alpha-WO₃ (P4/nmm), substitutional erbium impurity at the tungsten site, 25% Er-doped; HLE17; net spin moment of the cell: 6 μB; largest spin moment on one atom: 2.771 μB
In₂ZnRh₂ (P4/mbm); r²SCAN+SOC; density of states within about 0.2 eV of the Fermi level: 0.386 states/eV per atom